Calculations on the Ti4NiZn(110) surface in P4/mmm, no. 123 (4.2 Å slab) with SG4 yield a DOS within ~0.2 eV of E_F of 1.404 states/eV per atom. Calculations on the BaAu2InSn(110) surface in P4/nmm, no. 129 (7.3 Å slab) with DFT (PBEsol) yield a DOS within ~0.2 eV of E_F of 0.582 states/eV per atom. Calculations on the (110) surface of V4CrMn in P4/mmm (4.1 Å film) with HSE12s yield a DOS within ~0.2 eV of E_F of 1.128 states/eV per atom. With BEEF-vdW, we obtain for a sheet of Ta2NbMo2S10 in Cm (1 layer) a DOS within ~0.2 eV of E_F of 0.433 states/eV per atom. Calculations on Sn2Te3 in R-3m with DFT (PBEsol) yield a DOS within ~0.2 eV of E_F of 0.529 states/eV per atom. Calculations on the (110) surface of MoIr in P4/mmm (9.7 Å film) with hybrid DFT (HSE06) yield a DOS within ~0.2 eV of E_F of 0.658 states/eV per atom. Calculations on MgIr4 in I4/m, no. 87 with DFT (LDA) yield a DOS within ~0.2 eV of E_F of 0.682 states/eV per atom. Calculations on SrCa2Zn2 in I4/mmm, no. 139 with TM yield a DOS within ~0.2 eV of E_F of 0.959 states/eV per atom.